First-principles data

crystal; system; method; remark; result
methylated amorphous SiO2 (a model of SiOCH), with 2.8 Si-CH3 and 1.4 OH per nm²; "reaction [C4H9O3P]H* + HfCl4 → [C4H9O3P]HfCl3* + HCl at a full inhibitor layer of butylphosphonic acid (bound by BuPO3H2 + OH* → PC4H10O3* + H2O; 0.7 per nm²), 1.45 nm² cell, gas at 10 Pa"; transition-state theory on r²SCAN+rVV10; "not checked against measurements; a chelated product may be lower; no saddle was found; one patch of a glass that a learned potential made; the products lie above the transition state; the slab may have a lower form; with estimated vibrations"; "log10 of the site-normalized net reaction rate in s⁻¹ at 150 °C, with competing channels neglected 0.2; log10 of the site-normalized net reaction rate in s⁻¹ at 250 °C, with competing channels neglected 3.2; log10 of the site-normalized net reaction rate in s⁻¹ at 350 °C, with competing channels neglected 4.0"
clean tungsten (110) surface; "reaction HfCp(NMe2)3 → Hf(C5H5)(NMe2)2* + NMe2* (HfCp(NMe2)3 = (cyclopentadienyl)tris(dimethylamido)hafnium) at a full inhibitor layer of pyridine (bound by pyridine → C5H4N* + ½ H2; 4.7 per nm²), in-plane cell area 1.48 nm², pressure of the gas 10 Pa"; transition-state theory on rev-vdW-DF2//r²SCAN+rVV10; "not checked against measurements; from a constrained structure, not a true saddle; the final products' energy is unknown; with estimated vibrations"; "log10 of the site-normalized net reaction rate in s⁻¹ at 150 °C, with competing channels neglected -67.0; log10 of the site-normalized net reaction rate in s⁻¹ at 250 °C, with competing channels neglected -55.6; log10 of the site-normalized net reaction rate in s⁻¹ at 350 °C, with competing channels neglected -47.8"
amorphous Si3N4 with 4.3×10¹⁴ cm⁻² NH2 and 4.3×10¹⁴ cm⁻² NH; "reaction [C6H4N3]* + Mo(CO)6 → [C6H4N3]Mo(CO)5* + CO at a full inhibitor layer of benzotriazole (bound by benzotriazole + NH2* → C6H4N3* + NH3; 3.4 per nm²), in-plane cell area 1.16 nm², pressure of the gas 10 Pa"; transition-state theory on r²SCAN+rVV10; "not checked against measurements; its edge-sharing tetrahedra may be unusually reactive; one patch of a glass that a learned potential made; other bonds change too; the slab has a lower form; with estimated vibrations"; "log10 of the site-normalized net reaction rate in s⁻¹ at 150 °C, with competing channels neglected -14.0; log10 of the site-normalized net reaction rate in s⁻¹ at 250 °C, with competing channels neglected -11.4; log10 of the site-normalized net reaction rate in s⁻¹ at 350 °C, with competing channels neglected -9.6"
amorphous Al2O3 with 7.2×10¹⁴ OH/cm²; "reaction O-H* + WF6 → O-WF5* + HF at a full inhibitor layer of bis(dimethylamino)dimethylsilane (bound by SiMe2(NMe2)2 + H* → SiC4H12N* + C2H7N; 1.8 per nm²), less one molecule per cell,, in-plane cell area 1.11 nm², pressure of the gas 10 Pa"; transition-state theory on optB88-vdW//r²SCAN+rVV10; "not checked against measurements; one patch of a glass that a learned potential made; other bonds change too; the slab has a lower form; with estimated vibrations"; "log10 of the site-normalized net reaction rate in s⁻¹ at 250 °C, with competing channels neglected 1.5; log10 of the site-normalized net reaction rate in s⁻¹ at 400 °C, with competing channels neglected 1.0; log10 of the site-normalized net reaction rate in s⁻¹ at 550 °C, with competing channels neglected 0.7"
amorphous HfO2 with 6.7×10¹⁴ OH/cm²; reaction O-H* + SiH3Me → O-SiH2Me* + H2 (SiH3Me = methylsilane), in-plane cell area 1.19 nm², pressure of the gas 10 Pa; transition-state theory on r²SCAN+rVV10; "this method missed its lab check on sticking probabilities; one patch of a glass that a learned potential made; other bonds change too"; "log10 of the site-normalized net reaction rate in s⁻¹ at 150 °C, with competing channels neglected -0.5; log10 of the site-normalized net reaction rate in s⁻¹ at 250 °C, with competing channels neglected -0.5; log10 of the site-normalized net reaction rate in s⁻¹ at 350 °C, with competing channels neglected -0.4; log10 of the site-normalized net reaction rate in s⁻¹ at 450 °C, with competing channels neglected -0.4"
clean ruthenium (0001) surface; "reaction SiMe2(nBu)(NMe2) → C8H20NSi* + H* (by C-H scission; SiMe2(nBu)(NMe2) = butyl(dimethylamino)dimethylsilane), in-plane cell area 1.01 nm², pressure of the gas 10 Pa"; transition-state theory on rev-vdW-DF2//r²SCAN+rVV10; "this method missed its lab check on sticking probabilities; assumes that the H is carried off; crowded by its periodic images"; "log10 of the site-normalized net reaction rate in s⁻¹ at 150 °C, with competing channels neglected 4.3; log10 of the site-normalized net reaction rate in s⁻¹ at 250 °C, with competing channels neglected 4.3; log10 of the site-normalized net reaction rate in s⁻¹ at 350 °C, with competing channels neglected 4.2; log10 of the site-normalized net reaction rate in s⁻¹ at 450 °C, with competing channels neglected 4.1"